aqueous-phase reaction between HF and GeCl2(OH)(OGeH3) forming GeH3(OH) and GeFCl2(OH), undissociated molecules at 1 mol/L in pure water, no explicit solvent by ωB97M-V/C-PCM//B3LYP-D4 (remark: checked against only a few measurements) → Gibbs energy of reaction at 25 °C -7.1 kJ/mol
aqueous-phase reaction between H2O2 and GeH(OH)2(GeH3) forming H2O and Ge(OH)3(GeH3), undissociated molecules at 1 mol/L in pure water, no explicit solvent by r²SCAN-D4/SMD//B3LYP-D4 (remark: checked against only a few measurements) → Gibbs energy of reaction at 25 °C -382.3 kJ/mol
aqueous reaction Si(OH)(CH3)2(OSi(OH)3) + H3PO4 → Si(OH)(CH3)2(OP(O)(OH)2) + Si(OH)4, undissociated molecules at 1 mol/L in pure water, no explicit solvent by ωB97M-V/SMD//B3LYP-D4 (remark: checked against only a few measurements) → Gibbs energy of reaction at 25 °C 1.5 kJ/mol, electronic energy of reaction 0.3 kJ/mol
the aqueous reaction B(NH2)2(NHB(OH)2) + H2O → B(NH2)3 + B(OH)3, undissociated molecules at 1 mol/L in pure water, no explicit solvent by PBE0-D3(BJ)/SMD//B3LYP-D4 (remark: checked against only a few measurements) → Gibbs energy of reaction at 25 °C -35.4 kJ/mol
aqueous-phase reaction between CH3C(O)OOH and Si(OH)(GeH3)(SiH3)2 forming CH3COOH and Si(OH)(GeH3)(SiH3)(OSiH3), undissociated molecules at 1 mol/L in pure water, no explicit solvent by PBE0-D3(BJ)/SMD//B3LYP-D4 (remark: checked against only a few measurements) → Gibbs energy of reaction at 25 °C -491.8 kJ/mol
reaction H3PO4 + Si(OH)3(OSiF3) → SiF3(OP(O)(OH)2) + Si(OH)4 in aqueous solution, undissociated molecules at 1 mol/L in pure water, no explicit solvent by r²SCAN-D4/SMD//B3LYP-D4 (remark: checked against only a few measurements) → Gibbs energy of reaction at 25 °C 23.9 kJ/mol
aqueous reaction HF + C3H12O2Si3 (SMILES O[Si]1(O)C[SiH2]C[SiH2]C1) → SiF(OH)2(CH2SiH2CH2SiH2CH3), undissociated molecules at 1 mol/L in pure water, no explicit solvent by DLPNO-CCSD(T)/CBS//B3LYP-D4 plus ωB97M-V/SMD solvation (remark: checked against only a few measurements; the continuum hydrates HF too weakly) → Gibbs energy of reaction at 25 °C -107.8 kJ/mol
aqueous reaction CH3C(O)OOH + H16OSi10 (SMILES O[Si]12[SiH2][SiH]3[SiH2][SiH]([SiH2][SiH]([SiH2]3)[SiH2]1)[SiH2]2) → CH3COOH + H16O2Si10 (SMILES O[Si]12O[SiH2][SiH]3[SiH2][SiH]([SiH2][SiH]([SiH2]3)[SiH2]1)[SiH2]2), undissociated molecules at 1 mol/L in pure water, no explicit solvent by DLPNO-CCSD(T)/CBS//B3LYP-D4 plus ωB97M-V/SMD solvation (remark: checked against only a few measurements) → Gibbs energy of reaction at 25 °C -505.4 kJ/mol
the aqueous reaction H2O2 + Si(OH)3(OSiF(OH)2) → SiF(OH)2(OOH) + Si(OH)4, undissociated molecules at 1 mol/L in pure water, no explicit solvent by DLPNO-CCSD(T)/CBS//B3LYP-D4 plus ωB97M-V/SMD solvation (remark: checked against only a few measurements) → Gibbs energy of reaction at 25 °C 33.0 kJ/mol
the aqueous reaction H3PO4 + GeH2(GeH3)2 → P(O)(OH)2(OGeH(GeH3)2) + H2, undissociated molecules at 1 mol/L in pure water, no explicit solvent by PBE0-D3(BJ)/SMD//B3LYP-D4 (remark: checked against only a few measurements) → Gibbs energy of reaction at 25 °C -2.0 kJ/mol
aqueous-phase reaction between CH3C(O)OOH and GeH2(GeH3)2 forming CH3COOH and GeH2(GeH3)(OGeH3), undissociated molecules at 1 mol/L in pure water, no explicit solvent by r²SCAN-D4/SMD//B3LYP-D4 (remark: checked against only a few measurements) → Gibbs energy of reaction at 25 °C -328.3 kJ/mol
H3PO4 + SiH(OH)(SiH3)2 → H2O + P(O)(OH)2(OSiH(SiH3)2) in aqueous solution, undissociated molecules at 1 mol/L in pure water, no explicit solvent by r²SCAN-D4/SMD//B3LYP-D4 (remark: checked against only a few measurements) → Gibbs energy of reaction at 25 °C 5.8 kJ/mol